DFT results

At the ωB97M-V//ωB97X-D3(BJ) level, the gas-phase dissociation LaHEt2⁻ → LaEt2 + H⁻ (remark: not checked against measurements) shows a fragmentation energy at 0 K of 2.66 eV.

At the ωB97M-V//ωB97X-D3(BJ) level, the Ni(CO)2(NH3) + CO⁺ product channel in the gas-phase dissociation of Ni(CO)3(NH3)⁺ (remark: not checked against measurements; the double hybrid and the other functionals disagree) shows a fragmentation energy at 0 K of 8.48 eV.

According to ωB97M-V//ωB97X-D3(BJ), the gas-phase dissociation NFBr2⁻ (much stretched) → NFBr⁻ (as loosely held pieces) + Br (remark: not checked against measurements) has a fragmentation energy at 0 K of 1.54 eV.

According to ωB97M-V//ωB97X-D3(BJ), BF2Br⁺ → Br⁺ + BF2 in the gas phase (remark: not checked against measurements) has a fragmentation energy at 0 K of 4.78 eV.

According to ωB97M-V//ωB97X-D3(BJ), the reaction ZrHCl2⁺(g) → ZrCl2⁺(g) + H(g) (remark: not checked against measurements) has a fragmentation energy at 0 K of 2.66 eV.

At the ωB97M-V//ωB97X-D3(BJ) level, the gas-phase dissociation CuCl(NMe3)⁺ → Cu(NMe3) + Cl⁺ (remark: not checked against measurements; the double hybrid and the other functionals disagree) shows a fragmentation energy at 0 K of 9.50 eV.

According to ωB97M-V//ωB97X-D3(BJ), the gas-phase dissociation Pt(PF3)2⁺ → Pt(PF3) + PF3⁺ (remark: not checked against measurements) has a fragmentation energy at 0 K of 4.82 eV.

According to ωB97M-V//ωB97X-D3(BJ), the gas-phase dissociation C2HF5⁻ (much stretched) → CF3⁻ + CHF2 (parent molecule: pentafluoroethane) (remark: not checked against measurements; the ion is at best metastable) has a fragmentation energy at 0 K of 1.47 eV.

At the ωB97M-V//ωB97X-D3(BJ) level, the gas-phase dissociation nHexNH2⁺ → CH3CH2CH2CH2CH2 + CH2NH2⁺ (parent molecule: hexylamine) (remark: not checked against measurements) shows a fragmentation energy at 0 K of 1.16 eV.

At the ωB97M-V//ωB97X-D3(BJ) level, the gas-phase dissociation Mo(O)H⁺ → MoO⁺ + H (remark: not checked against measurements; a ground state's spin is unsure) shows a fragmentation energy at 0 K of 2.67 eV.

According to ωB97M-V//ωB97X-D3(BJ), the gas-phase dissociation TeOCl2⁻ → TeOCl⁻ + Cl (remark: not checked against measurements; a ground state's spin is unsure) has a fragmentation energy at 0 K of 3.12 eV.

According to ωB97M-V//ωB97X-D3(BJ), IrO2Br2⁺ → Br⁺ + IrO2Br in the gas phase (remark: not checked against measurements; unsure, as CCSD(T) disagrees) has a fragmentation energy at 0 K of 2.85 eV.

At the ωB97M-V//ωB97X-D3(BJ) level, AsHF2⁺ → F⁺ + AsHF in the gas phase (remark: not checked against measurements) shows a fragmentation energy at 0 K of 11.14 eV.

According to ωB97M-V//ωB97X-D3(BJ), the gas-phase dissociation Ir(thd)(CO)2⁻ → Ir(CO)2⁻ + thd (thd: 2,2,6,6-tetramethyl-3,5-heptanedionato) (remark: not checked against measurements) has a fragmentation energy at 0 K of 3.46 eV.

According to ωB97M-V//ωB97X-D3(BJ), the gas-phase dissociation ZrF4(NMe3)⁺ (in loosely held pieces) → ZrF3(NMe3)⁺ + F (remark: not checked against measurements) has a fragmentation energy at 0 K of 3.66 eV.

According to ωB97M-V//ωB97X-D3(BJ), formation of the RuI(CO)⁻ product ion from gas-phase RuI(CO)2⁻ by CO loss (remark: not checked against measurements; unsure, as CCSD(T) disagrees) has a fragmentation energy at 0 K of 1.97 eV.

According to ωB97M-V//ωB97X-D3(BJ), the gas-phase dissociation InMe2(AsH3)⁻ → InMe(AsH3)⁻ + CH3 (remark: not checked against measurements) has a fragmentation energy at 0 K of 2.30 eV.

According to ωB97M-V//ωB97X-D3(BJ), the gas-phase dissociation SiH2(OH)⁺ → SiH(OH) + H⁺ (remark: not checked against measurements) has a fragmentation energy at 0 K of 8.51 eV.

According to ωB97M-V//ωB97X-D3(BJ), the gas-phase dissociation AlOBr⁺ → AlO + Br⁺ (remark: not checked against measurements) has a fragmentation energy at 0 K of 5.64 eV.

According to ωB97M-V//ωB97X-D3(BJ), the gas-phase dissociation Ru(iPrCp)⁻ → Ru + iPrCp⁻ (remark: not checked against measurements; a ground state's spin is unsure; an atom's spin-orbit lowering may be too small) has a fragmentation energy at 0 K of 1.99 eV.

According to ωB97M-V//ωB97X-D3(BJ), the gas-phase dissociation SiF3(NHMe)⁻ → SiF3⁻ + NHMe (remark: not checked against measurements; the ion is at best metastable; a dipole-bound anion wouldn't show in this basis) has a fragmentation energy at 0 K of 1.47 eV.

At the ωB97M-V//ωB97X-D3(BJ) level, the dissociation of gas-phase Si(NCO)⁻ into Si and NCO⁻ (remark: not checked against measurements) shows a fragmentation energy at 0 K of 2.38 eV.

At the ωB97M-V//ωB97X-D3(BJ) level, the gas-phase dissociation Cu(nacnac)(NH3)⁻ (in loosely held pieces) → Cu(NH3) + nacnac⁻ (nacnac: N,N'-dimethyl-2,4-pentanediiminato) (remark: not checked against measurements; the ion is at best metastable; a dipole-bound anion wouldn't show in this basis) shows a fragmentation energy at 0 K of 1.37 eV.

According to ωB97M-V//ωB97X-D3(BJ), ReO3⁺ → O⁺ + ReO2 in the gas phase (remark: not checked against measurements) has a fragmentation energy at 0 K of 9.41 eV.